Relaxed structures from a DFT study of Ge on Y's site next to interstitial H in Y2O3 (Ia-3)

They can include metastable forms and reference structures, such as a clean host or a free molecule. Learned potentials proposed many of the starting structures, and made any amorphous part.

A periodic cell (GeHO96Y63, charge +2), relaxed in HSE06:
161
Lattice="0 -10.5872 -10.5872 10.5872 0 10.5872 -10.5872 -10.5872 0" pbc="T T T"
O -1.636 -11.862 -9.419
O -6.396 -16.886 -8.882
O -4.35 -14.662 -8.942
Ge -5.223 -15.898 -7.958
Y -2.635 -13.188 -7.957
Y -7.932 -18.545 -7.909
Y -0.339 -10.577 -7.946
O -6.324 -14.847 -6.965
O -4.041 -11.73 -6.915
O 1.297 -9.419 -6.908
O -4.363 -16.996 -6.811
O -6.414 -19.553 -6.566
O -1.187 -12.212 -6.583
O -1.584 -9.319 -6.452
O -8.959 -17.15 -6.448
O -3.388 -14.311 -6.068
Y -5.33 -13.151 -5.597
Y 0.004 -7.934 -5.632
H -2.774 -13.983 -5.377
Y -2.625 -16.301 -5.286
Y -7.934 -15.553 -5.27
Y -2.648 -10.907 -5.295
Y 2.652 -10.247 -5.29
Y 0.021 -13.223 -4.955
Y -5.356 -18.527 -4.933
O -3.709 -19.887 -4.167
O -1.635 -14.605 -4.172
O -6.908 -17.154 -4.119
O -6.465 -14.27 -4.054
O 1.609 -11.852 -4.142
O -3.695 -9.31 -4.139
O -1.175 -17.482 -4.035
O -4.136 -12.18 -4.025
O 1.169 -8.985 -4.025
O -1.158 -6.903 -4.026
O -4.038 -17.065 -3.76
O -9.306 -14.74 -3.703
O 1.254 -14.713 -3.698
O -1.271 -11.746 -3.706
O 4.039 -9.408 -3.697
Y 2.636 -13.236 -2.661
Y -2.652 -18.541 -2.642
Y -5.636 -15.874 -2.645
Y -0.349 -15.88 -2.647
Y -7.953 -13.229 -2.637
Y -2.642 -13.212 -2.612
Y -4.962 -10.581 -2.646
Y 0.342 -10.583 -2.65
Y 5.645 -10.596 -2.646
Y -2.643 -7.941 -2.65
Y 2.638 -7.937 -2.628
Y -0.345 -5.295 -2.645
O -1.277 -20.009 -1.605
O 1.267 -17.016 -1.6
O -4.017 -14.727 -1.619
O 4.037 -11.772 -1.592
O -6.572 -11.745 -1.604
O -1.269 -9.432 -1.604
O 1.277 -6.455 -1.601
O -1.153 -14.273 -1.282
O -9.435 -12.191 -1.265
O 1.162 -12.186 -1.272
O -4.138 -9.004 -1.282
O 6.451 -8.989 -1.278
O 4.146 -6.889 -1.275
O -1.165 -3.706 -1.257
O -1.606 -17.152 -1.17
O -6.896 -14.613 -1.172
O 3.67 -14.601 -1.165
O -3.693 -11.863 -1.158
O 1.607 -9.321 -1.158
O -1.582 -6.561 -1.173
O 6.876 -11.882 -1.11
Y 0.004 -7.939 -0.35
Y 0.005 -18.525 -0.343
Y -5.301 -13.235 -0.344
Y 5.235 -13.24 -0.347
Y 2.643 -16.21 -0.027
Y -2.646 -15.537 0.004
Y -7.947 -10.922 0.004
Y 2.644 -10.923 -0.007
Y -2.641 -10.255 -0.008
Y 7.93 -10.229 0.001
Y 2.644 -5.635 0.003
Y -2.65 -5.039 0.026
Y 0.002 -13.236 0.34
Y -5.251 -7.968 0.312
Y 5.292 -7.929 0.347
Y -0.008 -2.653 0.34
O -3.597 -6.731 0.992
O 1.626 -14.609 1.156
O -1.589 -11.86 1.153
O -6.901 -9.276 1.168
O 3.684 -9.314 1.155
O 6.903 -6.562 1.159
O 1.58 -4.026 1.16
O 1.236 -17.479 1.271
O -4.131 -14.276 1.265
O -6.461 -12.184 1.265
O 4.165 -12.197 1.274
O -1.165 -8.976 1.271
O 9.441 -8.98 1.27
O 1.145 -6.891 1.274
O -1.251 -14.728 1.601
O 1.293 -11.759 1.614
O -4.021 -9.461 1.61
O 6.564 -9.418 1.606
O 4.019 -6.452 1.605
O -1.325 -4.122 1.616
O 1.259 -1.157 1.603
Y -2.641 -7.932 2.547
Y 0.369 -15.881 2.648
Y -2.646 -13.242 2.647
Y 2.65 -13.217 2.604
Y -5.633 -10.605 2.644
Y 4.943 -10.556 2.643
Y 2.637 -7.932 2.644
Y 7.945 -7.929 2.649
Y 0.33 -5.289 2.648
Y 5.64 -5.293 2.649
Y 2.644 -2.648 2.645
Y -0.356 -10.592 2.652
O -4.023 -11.76 3.694
O 1.256 -9.43 3.686
O -1.314 -6.476 3.679
O 9.337 -6.447 3.687
O 4.019 -4.136 3.692
O 1.249 -14.282 4.019
O -1.147 -12.2 4.025
O 4.121 -8.984 4.029
O 6.458 -6.901 4.027
O 1.152 -3.687 4.019
O 3.668 -11.884 4.133
O -1.643 -9.31 4.117
O 1.579 -6.56 4.133
O 6.901 -4.027 4.133
O 3.688 -1.268 4.136
Y -0.008 -7.959 4.932
Y 5.295 -2.655 4.951
Y -2.652 -10.943 5.293
Y 2.628 -10.234 5.297
Y 7.944 -5.638 5.294
Y 2.645 -4.952 5.291
Y 0.005 -13.237 5.64
Y 5.289 -7.933 5.64
O 1.599 -11.859 6.456
O 3.687 -6.56 6.468
O 8.982 -4.023 6.463
O 1.148 -8.979 6.561
O 4.136 -3.696 6.573
O 6.453 -1.611 6.584
O -1.275 -11.761 6.911
O 4.013 -9.426 6.898
O 6.565 -6.439 6.913
Y 0.338 -10.589 7.942
Y 2.64 -7.942 7.939
Y 4.95 -5.298 7.949
Y 7.944 -2.661 7.968
O 6.544 -4.141 9.101
O 1.596 -9.309 9.428
O 4.118 -6.887 9.352

A periodic cell (GeHO96Y63), relaxed in HSE06:
161
Lattice="0 -10.5872 -10.5872 10.5872 0 10.5872 -10.5872 -10.5872 0" pbc="T T T"
O -1.581 -11.853 -9.445
O -4.117 -14.266 -9.335
O -6.552 -17.043 -8.988
Y -4.921 -15.875 -7.964
Y -2.64 -13.22 -7.951
Y -7.933 -18.524 -7.942
Y -0.349 -10.579 -7.936
O -6.541 -14.697 -7.015
O -3.999 -11.723 -6.922
O 1.273 -9.426 -6.901
O -6.45 -19.572 -6.554
O -4.141 -17.485 -6.561
O -1.151 -12.187 -6.565
O -8.962 -17.159 -6.483
O -3.659 -14.607 -6.487
O -1.601 -9.31 -6.451
Y -5.283 -13.242 -5.663
Y 0.009 -7.932 -5.647
Y -7.817 -15.57 -5.396
Y -2.663 -16.222 -5.291
Y -2.643 -10.934 -5.302
Y 2.645 -10.237 -5.286
Y -5.291 -18.539 -4.937
Y -0.003 -13.233 -4.942
O -6.242 -14.504 -4.201
O -3.688 -19.914 -4.131
O -6.911 -17.205 -4.149
O -1.613 -14.609 -4.132
O 1.599 -11.855 -4.135
O -3.707 -9.332 -4.134
O -1.166 -17.477 -4.028
O -4.132 -12.185 -4.033
O 1.152 -8.978 -4.025
O -1.187 -6.93 -4.023
O -9.397 -14.954 -3.887
O -4.021 -17.056 -3.673
O 1.265 -14.722 -3.687
O -1.276 -11.747 -3.686
O 4.018 -9.436 -3.674
H -8.793 -14.406 -3.325
Y -2.634 -18.54 -2.651
Y -5.624 -15.868 -2.677
Y -2.656 -13.24 -2.654
Y -4.95 -10.595 -2.677
Y 2.639 -7.925 -2.651
Y -0.347 -15.884 -2.648
Y 2.644 -13.233 -2.646
Y 0.342 -10.584 -2.649
Y 5.638 -10.589 -2.643
Y -2.671 -7.964 -2.649
Y -0.427 -5.349 -2.628
Ge -7.793 -13.093 -2.188
O -1.253 -20.032 -1.617
O 1.273 -17.045 -1.609
O -4.028 -14.718 -1.576
O -6.597 -11.786 -1.57
O 4.019 -11.748 -1.612
O -1.279 -9.432 -1.6
O 1.246 -6.428 -1.601
O -1.164 -14.277 -1.274
O 1.155 -12.186 -1.277
O -4.154 -9.004 -1.276
O 6.453 -8.975 -1.274
O 4.107 -6.861 -1.262
O -1.141 -3.687 -1.268
O -1.599 -17.159 -1.158
O 3.69 -14.612 -1.163
O -9.281 -12.233 -1.226
O -3.703 -11.852 -1.162
O 6.894 -11.857 -1.154
O 1.592 -9.307 -1.159
O -1.632 -6.579 -1.158
O -6.913 -14.488 -1.073
Y 0.008 -18.541 -0.36
Y 5.29 -13.23 -0.352
Y -5.23 -13.229 -0.279
Y -0.005 -7.945 -0.341
Y 2.65 -16.228 -0.003
Y -2.634 -15.546 0.002
Y 2.646 -10.922 -0.01
Y -2.649 -10.24 0.004
Y 7.946 -10.238 -0.01
Y 2.63 -5.63 0.01
Y -2.649 -4.937 0.004
Y -7.941 -10.89 0.081
Y -0.004 -13.228 0.339
Y -5.284 -7.933 0.347
Y 5.29 -7.927 0.336
Y 0.01 -2.662 0.36
O 1.599 -14.605 1.132
O 3.689 -9.302 1.145
O 4.138 -12.17 1.25
O -1.618 -11.858 1.16
O -6.877 -9.304 1.176
O -3.673 -6.564 1.152
O 6.897 -6.56 1.162
O 1.604 -4.017 1.181
O 1.168 -17.493 1.258
O -4.12 -14.285 1.293
O -6.436 -12.171 1.294
O -1.159 -8.981 1.273
O 9.433 -8.979 1.266
O 1.156 -6.885 1.265
O -1.266 -14.722 1.603
O 1.261 -11.729 1.588
O -4.018 -9.425 1.609
O 6.568 -9.416 1.592
O 4.019 -6.438 1.602
O -1.258 -4.127 1.599
O 1.276 -1.149 1.623
Y 0.359 -15.876 2.635
Y 2.647 -13.213 2.625
Y 4.952 -10.577 2.637
Y 2.648 -7.935 2.644
Y 7.944 -7.939 2.64
Y -2.639 -13.242 2.658
Y -5.622 -10.578 2.675
Y -0.347 -10.582 2.651
Y -2.644 -7.94 2.657
Y 0.345 -5.291 2.659
Y 5.639 -5.303 2.657
Y 2.654 -2.647 2.666
O -4.019 -11.751 3.698
O 1.264 -9.406 3.671
O -1.275 -6.447 3.691
O 9.325 -6.446 3.689
O 4.024 -4.136 3.693
O 1.187 -14.275 3.987
O -1.172 -12.196 4.017
O 4.139 -8.967 4.007
O 6.453 -6.906 4.024
O 1.161 -3.683 4.032
O 3.701 -11.848 4.113
O -1.607 -9.318 4.142
O 1.604 -6.556 4.134
O 6.897 -4.03 4.142
O 3.693 -1.269 4.149
Y 0.001 -7.934 4.95
Y 5.295 -2.651 4.955
Y -2.648 -10.937 5.308
Y 2.624 -10.256 5.276
Y 7.935 -5.65 5.294
Y 2.645 -4.948 5.3
Y -0.006 -13.218 5.588
Y 5.28 -7.946 5.634
O 1.401 -11.742 6.266
O 3.688 -6.569 6.451
O 8.966 -4.042 6.466
O 1.156 -8.941 6.578
O 4.132 -3.693 6.565
O 6.442 -1.609 6.568
O -1.304 -11.757 6.924
O 4.015 -9.449 6.902
O 6.556 -6.465 6.898
Y 0.381 -10.619 7.891
Y 2.649 -7.945 7.94
Y 4.947 -5.296 7.941
Y 7.936 -2.649 7.936
O 6.566 -4.144 8.983
O 4.142 -6.899 9.318
O 1.619 -9.339 9.432

A periodic cell (GeHO96Y63, charge -2), relaxed in HSE06:
161
Lattice="0 -10.5872 -10.5872 10.5872 0 10.5872 -10.5872 -10.5872 0" pbc="T T T"
O -1.634 -11.865 -9.432
O -4.147 -14.274 -9.313
O -6.562 -17.004 -8.981
Y -7.923 -18.584 -7.966
Y -4.947 -15.892 -7.931
Y -2.652 -13.238 -7.939
Y -0.37 -10.585 -7.941
O -6.564 -14.723 -6.895
O -4.028 -11.744 -6.909
O 1.228 -9.436 -6.913
O -1.17 -12.194 -6.562
O -4.11 -17.47 -6.546
O -9.028 -17.127 -6.459
O -1.628 -9.31 -6.451
O -6.642 -19.312 -6.404
O -3.688 -14.607 -6.442
Y -5.299 -13.237 -5.645
Y 0.005 -7.938 -5.647
Y -2.641 -16.224 -5.281
Y -7.95 -15.547 -5.298
Y -2.65 -10.934 -5.297
Y 2.687 -10.224 -5.347
Y -5.317 -18.515 -4.94
Y 0.015 -13.221 -4.945
O -3.677 -19.901 -4.124
O -6.909 -17.122 -4.095
O -1.579 -14.616 -4.144
O -4.133 -12.198 -4.054
O 1.562 -11.836 -4.089
O -3.687 -9.31 -4.136
O -1.148 -17.491 -4.018
O -6.454 -14.267 -4.035
O 1.147 -8.966 -4.019
O -1.173 -6.894 -4.024
O -4.008 -17.021 -3.673
O -9.327 -14.724 -3.696
O 1.282 -14.714 -3.678
O -1.28 -11.738 -3.699
O 4.031 -9.43 -3.646
Y -2.642 -13.245 -2.668
Y 2.651 -13.211 -2.667
Y -4.935 -10.595 -2.657
Y 0.342 -10.581 -2.651
Y -2.648 -18.524 -2.646
Y -5.646 -15.87 -2.638
Y -0.33 -15.884 -2.649
Y -7.93 -13.234 -2.636
Y 5.643 -10.582 -2.65
Y -2.652 -7.946 -2.634
Y 2.642 -7.941 -2.649
Y -0.351 -5.295 -2.648
O -1.287 -20.03 -1.614
O 1.28 -17.05 -1.614
O -4.003 -14.73 -1.617
O -6.546 -11.732 -1.643
O 4.032 -11.745 -1.599
O -1.289 -9.431 -1.592
O 1.259 -6.448 -1.597
O -1.141 -14.283 -1.28
O -9.438 -12.208 -1.275
O 1.172 -12.188 -1.263
O -3.637 -11.849 -1.261
O 6.451 -8.981 -1.266
O 4.132 -6.905 -1.261
O -1.167 -3.693 -1.27
O -1.589 -17.16 -1.165
O -6.9 -14.634 -1.198
O 3.68 -14.603 -1.155
O 6.897 -11.862 -1.157
O -4.147 -8.993 -1.249
O -1.614 -6.563 -1.156
O 1.598 -9.317 -1.15
Y 0.011 -18.541 -0.351
Y -5.266 -13.205 -0.328
Y 5.288 -13.238 -0.348
Y -0.012 -7.95 -0.342
Y 2.644 -16.233 0.008
Y -2.639 -15.548 -0.009
Y -7.92 -10.961 0.044
Y 2.649 -10.934 -0.003
Y -2.689 -10.289 0.03
Y 7.934 -10.241 -0.003
Y 2.643 -5.618 0.003
Y -2.654 -4.946 0.006
Y 0.019 -13.239 0.34
Y 5.288 -7.939 0.344
Y -5.332 -7.943 0.356
Y 0.003 -2.649 0.354
O -7.041 -9.157 0.927
O -6.733 -12.528 1.069
O -1.523 -11.845 1.135
O 6.904 -6.588 1.145
O 1.615 -14.606 1.162
O -4.128 -14.359 1.242
O 3.689 -9.321 1.158
O -3.677 -6.548 1.178
O 1.544 -4.055 1.163
O 1.119 -17.451 1.253
O 4.142 -12.192 1.269
H -4.2 -11.757 1.254
O -1.159 -8.982 1.281
O 9.414 -8.982 1.262
O 1.158 -6.919 1.273
O -1.278 -14.701 1.591
O 1.296 -11.742 1.613
O 6.557 -9.435 1.606
O 4.021 -6.458 1.599
O -1.292 -4.143 1.613
O 1.212 -1.15 1.621
O -3.984 -9.362 1.67
Ge -5.126 -10.776 2.406
Y 0.335 -15.879 2.644
Y -2.71 -13.175 2.555
Y 2.651 -13.239 2.647
Y -0.333 -10.587 2.647
Y 4.945 -10.588 2.645
Y 2.649 -7.937 2.642
Y 7.933 -7.938 2.644
Y 0.348 -5.292 2.647
Y 5.635 -5.287 2.643
Y -2.621 -7.904 2.666
Y 2.636 -2.607 2.683
O -3.992 -11.687 3.728
O 1.282 -9.43 3.689
O -1.255 -6.443 3.712
O 9.296 -6.445 3.681
O 4.022 -4.172 3.696
O 1.162 -14.261 4.019
O -1.167 -12.185 4.009
O 4.143 -8.982 4.021
O 6.446 -6.895 4.023
O 1.117 -3.732 4.044
O 3.689 -11.854 4.132
O -1.583 -9.308 4.148
O 1.62 -6.574 4.135
O 6.9 -3.997 4.101
O 3.531 -1.447 4.358
Y 0.018 -7.938 4.955
Y 5.252 -2.625 4.955
Y -2.627 -10.917 5.314
Y 2.652 -10.24 5.296
Y 7.93 -5.623 5.278
Y 2.649 -4.944 5.291
Y -0.006 -13.233 5.627
Y 5.291 -7.933 5.642
O 1.602 -11.858 6.441
O 3.682 -6.57 6.456
O 8.976 -4.022 6.451
O 1.17 -8.985 6.556
O 4.148 -3.703 6.577
O 6.456 -1.602 6.568
O -1.269 -11.758 6.901
O 4.031 -9.425 6.886
O 6.56 -6.447 6.896
Y 0.354 -10.596 7.946
Y 4.941 -5.293 7.942
Y 7.937 -2.649 7.94
Y 2.657 -7.964 7.964
O 6.559 -4.135 8.985
O 4.145 -6.879 9.31
O 1.557 -9.338 9.384

A periodic cell (GeHO96Y63, charge +2), relaxed in DD-r2SCAN (26.7% exact exchange):
161
Lattice="0 -10.5661 -10.5661 10.5661 0 10.5661 -10.5661 -10.5661 0" pbc="T T T"
O -1.633 -11.838 -9.402
O -6.38 -16.847 -8.86
O -4.349 -14.639 -8.923
Y -7.915 -18.506 -7.895
Ge -5.216 -15.865 -7.942
Y -2.638 -13.164 -7.947
Y -0.338 -10.558 -7.93
O -6.309 -14.821 -6.957
O -4.036 -11.709 -6.902
O 1.294 -9.4 -6.896
O -4.361 -16.954 -6.802
O -6.399 -19.513 -6.557
O -1.191 -12.193 -6.57
O -8.939 -17.115 -6.437
O -1.581 -9.301 -6.44
O -3.389 -14.284 -6.065
Y -5.323 -13.126 -5.586
Y 0.005 -7.919 -5.62
H -2.784 -13.941 -5.384
Y -2.62 -16.263 -5.276
Y -7.917 -15.524 -5.262
Y -2.643 -10.885 -5.286
Y 2.648 -10.228 -5.281
Y -5.341 -18.486 -4.93
Y 0.02 -13.197 -4.948
O -3.702 -19.845 -4.161
O -1.631 -14.577 -4.164
O -6.893 -17.12 -4.114
O 1.607 -11.828 -4.135
O -3.688 -9.293 -4.132
O -1.173 -17.447 -4.028
O -6.452 -14.242 -4.047
O -4.126 -12.16 -4.02
O 1.168 -8.967 -4.018
O -1.155 -6.891 -4.019
O -4.03 -17.029 -3.754
O -9.288 -14.711 -3.696
O 1.252 -14.684 -3.691
O -1.268 -11.723 -3.7
O 4.033 -9.389 -3.692
Y 2.633 -13.209 -2.655
Y -2.648 -18.503 -2.638
Y -5.623 -15.842 -2.641
Y -0.347 -15.848 -2.643
Y -7.939 -13.204 -2.632
Y -2.635 -13.187 -2.609
Y -4.953 -10.562 -2.641
Y 0.34 -10.562 -2.646
Y 5.63 -10.575 -2.641
Y -2.638 -7.926 -2.645
Y 2.635 -7.922 -2.625
Y -0.343 -5.286 -2.64
O -1.274 -19.968 -1.603
O 1.265 -16.982 -1.597
O -4.009 -14.698 -1.617
O -6.559 -11.722 -1.603
O 4.03 -11.75 -1.588
O -1.267 -9.414 -1.602
O 1.274 -6.443 -1.599
O -1.15 -14.245 -1.279
O -9.417 -12.168 -1.263
O 1.16 -12.162 -1.27
O -4.131 -8.985 -1.28
O 6.438 -8.971 -1.276
O 4.138 -6.876 -1.273
O -1.165 -3.7 -1.254
O -1.603 -17.118 -1.168
O -6.883 -14.585 -1.17
O 3.664 -14.572 -1.161
O -3.686 -11.839 -1.157
O 1.605 -9.304 -1.157
O -1.58 -6.549 -1.17
O 6.862 -11.86 -1.107
Y 0.005 -18.488 -0.34
Y -5.29 -13.209 -0.343
Y 5.228 -13.218 -0.341
Y 0.004 -7.924 -0.348
Y 2.64 -16.176 -0.025
Y -2.64 -15.508 0.003
Y -7.932 -10.899 0.003
Y 2.639 -10.901 -0.007
Y -2.637 -10.235 -0.007
Y 7.915 -10.21 0
Y 2.638 -5.622 0.002
Y -2.646 -5.031 0.026
Y 0.002 -13.209 0.338
Y -5.243 -7.951 0.31
Y 5.281 -7.914 0.344
Y -0.009 -2.648 0.337
O -3.595 -6.714 0.994
O -1.587 -11.836 1.15
O 1.624 -14.581 1.154
O -6.889 -9.257 1.164
O 3.676 -9.296 1.153
O 6.89 -6.549 1.156
O 1.576 -4.019 1.156
O 1.233 -17.445 1.268
O -4.123 -14.247 1.262
O -6.449 -12.161 1.261
O 4.158 -12.174 1.274
O -1.166 -8.956 1.269
O 9.422 -8.963 1.268
O 1.142 -6.877 1.27
O -1.248 -14.698 1.598
O 1.29 -11.735 1.611
O -4.015 -9.441 1.607
O 6.55 -9.4 1.603
O 4.011 -6.439 1.601
O -1.325 -4.114 1.613
O 1.255 -1.156 1.6
Y -2.641 -7.914 2.547
Y 0.365 -15.849 2.642
Y -2.64 -13.216 2.64
Y 2.646 -13.193 2.6
Y -5.621 -10.585 2.637
Y -0.354 -10.57 2.644
Y 4.933 -10.534 2.638
Y 2.631 -7.915 2.639
Y 7.929 -7.915 2.644
Y 0.327 -5.278 2.642
Y 5.627 -5.283 2.643
Y 2.638 -2.644 2.638
O -4.016 -11.736 3.686
O 1.252 -9.41 3.678
O -1.314 -6.461 3.671
O 9.319 -6.435 3.679
O 4.011 -4.128 3.683
O 1.246 -14.254 4.011
O -1.145 -12.175 4.016
O 4.111 -8.965 4.021
O 6.445 -6.888 4.019
O 1.149 -3.679 4.01
O 3.658 -11.86 4.123
O -1.642 -9.29 4.108
O 1.574 -6.546 4.124
O 6.888 -4.019 4.124
O 3.68 -1.265 4.126
Y -0.01 -7.942 4.924
Y 5.285 -2.65 4.942
Y -2.647 -10.92 5.282
Y 2.622 -10.215 5.286
Y 7.928 -5.626 5.283
Y 2.639 -4.944 5.28
Y 0.005 -13.212 5.626
Y 5.278 -7.918 5.627
O 1.596 -11.835 6.442
O 1.144 -8.96 6.547
O 3.679 -6.547 6.455
O 8.963 -4.016 6.45
O 4.128 -3.688 6.56
O 6.44 -1.608 6.57
O -1.274 -11.738 6.897
O 4.005 -9.408 6.884
O 6.552 -6.426 6.899
Y 0.335 -10.568 7.926
Y 2.634 -7.926 7.923
Y 4.942 -5.287 7.933
Y 7.926 -2.656 7.951
O 6.531 -4.134 9.082
O 4.11 -6.874 9.333
O 1.593 -9.292 9.409

A periodic cell (GeHO96Y63), relaxed in DD-r2SCAN (26.7% exact exchange):
161
Lattice="0 -10.5661 -10.5661 10.5661 0 10.5661 -10.5661 -10.5661 0" pbc="T T T"
O -1.577 -11.83 -9.426
O -4.109 -14.238 -9.316
O -6.539 -17.01 -8.968
Y -7.917 -18.488 -7.924
Y -4.914 -15.843 -7.947
Y -2.634 -13.194 -7.935
Y -0.346 -10.558 -7.919
O -6.529 -14.666 -7.003
O -3.991 -11.699 -6.909
O 1.27 -9.409 -6.886
O -1.149 -12.164 -6.551
O -6.439 -19.534 -6.538
O -4.136 -17.451 -6.546
O -8.945 -17.125 -6.468
O -3.65 -14.578 -6.475
O -1.598 -9.292 -6.436
Y -5.272 -13.215 -5.652
Y 0.009 -7.916 -5.632
Y -7.802 -15.54 -5.383
Y -2.661 -16.189 -5.277
Y -2.639 -10.911 -5.29
Y 2.639 -10.22 -5.272
Y -5.282 -18.504 -4.926
Y -0.005 -13.208 -4.932
O -6.217 -14.486 -4.2
O -3.682 -19.877 -4.121
O -6.9 -17.173 -4.137
O -1.612 -14.582 -4.122
O 1.594 -11.833 -4.125
O -3.701 -9.316 -4.123
O -1.165 -17.443 -4.018
O -4.125 -12.162 -4.024
O 1.149 -8.961 -4.015
O -1.185 -6.919 -4.013
O -9.377 -14.923 -3.878
O -4.014 -17.025 -3.661
O 1.261 -14.695 -3.677
O -1.275 -11.726 -3.676
O 4.008 -9.419 -3.664
H -8.774 -14.368 -3.326
Y -5.613 -15.839 -2.669
Y -4.947 -10.579 -2.669
Y -2.629 -18.506 -2.645
Y -0.346 -15.855 -2.641
Y -2.654 -13.216 -2.648
Y 2.637 -13.209 -2.639
Y 0.337 -10.564 -2.642
Y 5.624 -10.57 -2.635
Y -2.667 -7.95 -2.642
Y 2.632 -7.911 -2.643
Y -0.422 -5.338 -2.624
Ge -7.778 -13.074 -2.173
O -1.249 -19.997 -1.613
O 1.269 -17.014 -1.603
O -4.025 -14.69 -1.569
O -6.588 -11.775 -1.569
O 4.009 -11.726 -1.607
O -1.278 -9.415 -1.595
O 1.243 -6.416 -1.596
O -1.165 -14.25 -1.269
O 1.15 -12.164 -1.272
O -4.149 -8.989 -1.271
O 6.439 -8.958 -1.27
O 4.096 -6.846 -1.256
O -1.138 -3.679 -1.265
O -1.597 -17.128 -1.153
O 3.681 -14.584 -1.159
O -9.245 -12.224 -1.224
O -3.699 -11.83 -1.158
O 1.587 -9.29 -1.155
O -1.63 -6.567 -1.154
O -6.914 -14.448 -1.072
O 6.879 -11.835 -1.149
Y 0.008 -18.507 -0.356
Y -5.221 -13.203 -0.274
Y 5.278 -13.206 -0.347
Y -0.007 -7.93 -0.336
Y 2.644 -16.195 -0.001
Y -2.63 -15.52 0.005
Y 2.639 -10.9 -0.008
Y -2.646 -10.223 0.006
Y 7.929 -10.221 -0.009
Y 2.622 -5.616 0.012
Y -2.643 -4.931 0.005
Y -7.921 -10.869 0.081
Y -0.006 -13.203 0.338
Y -5.274 -7.918 0.346
Y 5.278 -7.912 0.335
Y 0.012 -2.658 0.358
O 1.594 -14.577 1.131
O 3.68 -9.284 1.144
O 4.129 -12.147 1.248
O -1.618 -11.836 1.159
O -6.862 -9.287 1.176
O -3.665 -6.552 1.152
O 6.882 -6.549 1.162
O 1.601 -4.01 1.182
O 1.165 -17.461 1.258
O -4.113 -14.259 1.293
O -6.423 -12.148 1.293
O -1.159 -8.965 1.273
O 9.414 -8.963 1.265
O 1.151 -6.871 1.264
O -1.265 -14.694 1.602
O 1.256 -11.706 1.586
O -4.011 -9.407 1.609
O 6.554 -9.398 1.59
O 4.009 -6.425 1.6
O -1.255 -4.119 1.596
O 1.274 -1.148 1.618
Y 0.356 -15.847 2.632
Y 2.64 -13.187 2.621
Y -0.347 -10.563 2.649
Y 4.943 -10.556 2.632
Y 2.641 -7.92 2.64
Y 7.927 -7.925 2.637
Y -2.635 -13.218 2.656
Y -5.609 -10.558 2.673
Y -2.64 -7.925 2.655
Y 0.341 -5.281 2.657
Y 5.625 -5.294 2.655
Y 2.648 -2.642 2.663
O -4.013 -11.729 3.693
O 1.259 -9.387 3.664
O -1.275 -6.435 3.687
O 9.306 -6.434 3.683
O 4.015 -4.129 3.688
O 1.183 -14.249 3.981
O -1.172 -12.174 4.01
O 4.129 -8.949 4
O 6.439 -6.895 4.019
O 1.158 -3.676 4.026
O 3.692 -11.824 4.105
O -1.606 -9.301 4.137
O 1.599 -6.543 4.127
O 6.882 -4.024 4.136
O 3.684 -1.267 4.143
Y 0 -7.919 4.945
Y 5.283 -2.647 4.949
Y -2.642 -10.916 5.3
Y 2.618 -10.237 5.266
Y 7.918 -5.639 5.285
Y 2.638 -4.941 5.292
Y -0.007 -13.197 5.578
Y 5.269 -7.933 5.623
O 1.39 -11.715 6.246
O 3.679 -6.557 6.44
O 8.947 -4.036 6.455
O 1.152 -8.924 6.568
O 4.122 -3.687 6.554
O 6.428 -1.609 6.557
O -1.302 -11.737 6.914
O 4.005 -9.432 6.891
O 6.541 -6.454 6.887
Y 0.381 -10.603 7.877
Y 2.642 -7.93 7.926
Y 4.938 -5.288 7.927
Y 7.919 -2.646 7.923
O 6.552 -4.139 8.967
O 4.133 -6.887 9.302
O 1.616 -9.327 9.414
